Simulation summary

We ran r2SCAN on r2SCAN+rVV10 geometries on an N atom (bonded to N and C, and to Hf of the surface) of intact adsorbed benzotriazole on clean monoclinic HfO2(-111) surface (coverage 0.76 per nm²) (remark: at best metastable, as a reacted form is lower; less sure, as electrons probably drifted into a level that the hole pulls down) and found that its Bader charge of N (with the core hole, counting its charge) is -0.80 e and its adsorbate's gain of Bader electrons with the core hole (which overstates the charge transfer) is 0.24. We ran r2SCAN on r2SCAN+rVV10 geometries on an N atom (in C6H18N3Ta; bonded to 2 C and Ta; N-C 1.44 to 1.45 Å, N-Ta 2.04 Å) of the adsorbed product of the step O-H* + O-Ta(NMe2)4* → (O)2Ta(NMe2)3* + HNMe2 (earlier: Ta(NMe2)5 binds at O-H and loses NMe2 as HNMe2) on (0001) face of hexagonal-phase La2O3 after hydroxylation, with OH at an areal density of 10.0 nm⁻² (coverage 0.83 per nm²) (remark: one of several forms of this termination; the surface is metastable, as it has a lower form; the product may have lower forms) and found that its Bader charge of N (ground state) is -1.27 e. We ran r2SCAN on r2SCAN+rVV10 geometries on an N atom (bonded to H, C and N) of intact adsorbed 1,2,4-triazole on F-terminated amorphous SiO2 (4.1 F nm⁻²) (coverage 0.69 per nm²) (remark: one small patch, and a learned potential made the glass; the surface is metastable, as it has a lower form) and found that its Bader charge of N (ground state) is -0.90 e, its Bader charge of N (with the core hole, counting its charge) is -1.01 e and its adsorbate's gain of Bader electrons with the core hole (which overstates the charge transfer) is 0.10. When a surface N atom (bonded to 2 H and 2 Si; donating 2 H bonds to O; 1.3 Å below the adsorbate-free surface's top heavy atom) beside intact adsorbed AlCl3 on Si3N4(0001) (β phase, OH: 6.0 nm⁻², NH: 6.0 nm⁻²) (coverage 0.67 per nm²) is calculated with r2SCAN on r2SCAN+rVV10 geometries (remark: the surface is metastable, as it has a lower form; a bond of the surface opens), the Bader charge of N (ground state) is -1.80 e and the Bader charge of N (with the core hole, counting its charge) is -1.57 e.